Calculated properties

According to AM05, Sc4TeSe5 (#5) (remark: doubtful) has a conduction-band effective mass of 1.21 mₑ.
At the HSE06 level, MoMgN2 (#186) shows a conduction-band effective mass of 0.52 mₑ.